formula, space group, theory, result
CuSe3TlZr, "Cmcm, orthorhombic", GW (G0W0@r2SCAN), calculated direct gap Eg^dir 1.13 eV; calculated Eg^SOC 1.06 eV; calculated minimum direct band gap with spin-orbit coupling 1.09 eV
Cl8CsRb2Zr, "P2/m, monoclinic", r2SCAN+rVV10 shifted to the HSE06 gap, direct-transition absorption coefficient α(589 nm) 26 per μm
Ge4As2Te7(0001) (R-3m)/SnSb2Te4(0001) (R-3m) heterointerface, -, r2SCAN+rVV10 with HSE06 band edges, conduction band lineup (Ge4As2Te7 measured from SnSb2Te4) 0.12 eV
MgMnO6Sb, "P-31c, trigonal", DFT-r2SCAN, Curie temperature TC 298 K; mean-field critical temperature 362 K; θCW 362 K; width of the magnon spectrum 122 meV; spin-wave exchange stiffness D 490 meV Å²; Aex 4.1 pJ/m
Li7O6U, "R3, rhombohedral", r2SCAN+U, Li RMS displacement per axis at 0 K 0.082 Å; U RMS displacement per axis at 0 K 0.026 Å; O RMS displacement per axis at 0 K 0.058 Å
BiMn4Se8, "R-3m, rhombohedral", r2SCAN+SOC, anisotropy constant K -0.38 MJ/m³; E_MCA -0.19 meV per magnetic atom
MgTe2Y, "Amm2, orthorhombic", r2SCAN+rVV10, EFG Vzz (Mg) -1.04 ×10²¹ V/m²; electric field gradient asymmetry η at the magnesium nucleus 0.19; Mg quadrupolar coupling constant CQ (absolute value) 5.00 MHz; maximum magnesium nuclear quadrupole resonance (NQR) frequency 1.49 MHz
BrHHgSe, "Cm, monoclinic", r2SCAN+rVV10, EFG Vzz (Hg) 54.4 ×10²¹ V/m²; electric field gradient asymmetry η at the mercury nucleus 0.11; Hg quadrupolar coupling constant CQ (absolute value) 509 MHz; maximum mercury nuclear quadrupole resonance (NQR) frequency 255 MHz